DFT results

- zinc-blende GaAs [F-43m], Ga on As's site next to Ga on As's site, charge -1, spin 1/2, about C1 symmetry, nucleus: Ga with 4 Ga at 2.37 to 2.53 Å, part of the defect, 3.59 Å from the atom with the most spin: HSE06 hybrid DFT (remark: sensitive to the k-mesh; rough, as it's sensitive to the k-mesh; the isotropic part lacks core polarization) isotropic hf interaction constant a of ⁶⁹Ga 3.05 MHz, dipolar hyperfine coupling T(⁶⁹Ga) (A∥ = A_iso + 2T) 4.60 MHz
- monoclinic Ga2O3, C_O-S_O, charge +1, spin 1/2, on the O site with 3 Ga at a mean 1.91 Å and the O site with 3 Ga at a mean 1.91 Å, about C1 symmetry, nucleus: Ga with 3 O at 1.80 to 1.82 Å and 1 S at 2.23 Å, 3.14 Å from the atom with the most spin: HSE06 hybrid DFT (remark: this charge is never the stable one; the isotropic part lacks core polarization) isotropic hf interaction constant a of ⁶⁹Ga 35.3 MHz, dipolar hyperfine coupling T(⁶⁹Ga) (A∥ = A_iso + 2T) 3.37 MHz
- GaN, As_N-Fe_Ga, charge +2, spin 5/2, about Cs symmetry, nucleus: Ga with 4 N at 1.91 to 1.98 Å, 2.78 Å from the atom with the most spin: PBEsol on HSE06 geometries (remark: a state with opposed spins is lower; not HSE06's ground state; not a gapped ground state in this method; the isotropic part lacks core polarization) isotropic hf interaction constant a of ⁶⁹Ga 5.15 MHz, dipolar hyperfine coupling T(⁶⁹Ga) (A∥ = A_iso + 2T) 0.83 MHz
- GaP, Hf_Ga center, charge 0, spin 1/2, about D2 symmetry, nucleus: Ga with 4 P at 2.35 to 2.36 Å, 3.9 Å from the atom with the most spin, mean of 4 alike, the lower in isotropic coupling's size of 2 such: DD-PBE0 on HSE06 geometries (remark: the isotropic part lacks core polarization) isotropic hf interaction constant a of ⁶⁹Ga 21.4 MHz, dipolar hyperfine coupling T(⁶⁹Ga) (A∥ = A_iso + 2T) 0.31 MHz
- HfZrO4 [Pc], Ga on Hf's site next to Ti on Hf's site, polar orthorhombic phase, Hf and Zr in alternate (001) planes, charge 0, spin 1/2, about C1 symmetry, nucleus: Ga with 4 O at 1.90 to 1.97 Å, part of the defect, 2.81 Å from the atom with the most spin: HSE06 hybrid DFT (remark: a lower, rearranged state exists; the isotropic part lacks core polarization) isotropic hf interaction constant a of ⁶⁹Ga -9.76 MHz, dipolar hyperfine coupling T(⁶⁹Ga) (A∥ = A_iso + 2T) 0.39 MHz